First-principles data

When a neutral P-on-As antisite (next to 4 In) in In5AlP4As2 (P3m1) (36-atom cell, from the pure elements) is calculated with PET-OMAD-S (machine-learned potential), the E_form is -0.07 eV.
We ran r²SCAN+rVV10 on the neutral Al vacancy (site 2 of 4) in Al4Se3S (P3m1) (32-site supercell, all Δμ = 0 relative to the elemental phases) (remark: doubtful: it includes the strain energy of another functional's geometry) and found that its E_form is 2.92 eV.